Calculated properties

formula  symmetry  theory  result
Cd3Al3Sb2AsSe3  #8  PET-MAD-S 1.6 (machine-learned potential)  Hill-averaged shear modulus GH 23.60 GPa; VRH-averaged elastic modulus E 61.46 GPa; ω_max(Γ) of the simulation cell 337.6 cm-1; mixing enthalpy with respect to R3m CdAlAsSe and R3m CdAlSbSe 1.223 meV per atom; Poisson's ratio νH in the Hill approximation 0.302; polycrystalline P-wave velocity 4.145 km s⁻¹
SrMgYWO6  #8  MACE-MPA-0 (machine-learned potential)  Hill-averaged shear modulus GH 54.23 GPa; VRH-averaged elastic modulus E 142.6 GPa; Poisson's ratio νH in the Hill approximation 0.315; polycrystalline P-wave velocity 5.823 km s⁻¹; polycrystalline shear wave velocity 3.028 km s⁻¹; θD^el 423.8 K